Simulation summary

formula  space group  case  theory  remark  result  expt.
Li4PbSe2I2  No. 123  +2.4% strain applied along the [100] axis  DFT-PBE  doubtful  average electronic part of the relative permittivity 5.656; orientationally averaged refractive index in the long-wavelength limit 2.378  -
NaMgAs  No. 129  -1.5% strain applied along the [100] axis  DFT-PBEsol  doubtful  average electronic part of the relative permittivity 8.222; orientationally averaged refractive index in the long-wavelength limit 2.867  -
O3-NaCoO2  No. 166  -  DFT-PBEsol  doubtful  average electronic part of the relative permittivity 8.169; orientationally averaged refractive index in the long-wavelength limit 2.858  -
α-HgI2  No. 137  (001)-plane biaxial strain: +2.4%  PBE+D3(BJ)  doubtful  average electronic part of the relative permittivity 6.486; orientationally averaged refractive index in the long-wavelength limit 2.547  unstrained HgI2 (P42/nmc): refractive index 2.45 (at 589 nm, lower of two listed values)
ScIn2BN4  No. 156  -  DFT-r2SCAN  doubtful  average electronic part of the relative permittivity 7.064  -
ordered Cd0.2Zn0.8S0.6Se0.4  No. 160  -  DFT-PBEsol  doubtful  average electronic part of the relative permittivity 6.661; orientationally averaged refractive index in the long-wavelength limit 2.581  -
layered hexagonal AlN  -  +1.2% strain applied along the [0001] axis  DFT-PBEsol  -  average electronic part of the relative permittivity 4.690; orientationally averaged refractive index in the long-wavelength limit 2.166; birefringence (ne − no) 0.128  unstrained AlN (P63mc): electronic permittivity 4.6, refractive index 2.2
In5AlP4As2  No. 8  -  DFT-PBEsol  doubtful  average electronic part of the relative permittivity 11.73; orientationally averaged refractive index in the long-wavelength limit 3.425  -